Computed values

Within GGA-PBEsol, substitutional Cl on the Se site in monoclinic YAgSSe (P2$_1$) (1 in every 8 substituted) is found to have a cell parameter a of 4.150 Å, a cell length b of 6.532 Å, a lattice parameter c of 6.550 Å, a doped-site bond distance d$_{avg}$, averaged over the 5 nearest neighbours of 2.898 Å and a volumetric strain based on volume per atom of -0.111 %.
Within r²SCAN, substitutional N on the O site in tetragonal La$_2$O (P4/mmm) (1 in every 8 substituted) is found to have a substitutional energy of 3.04 eV.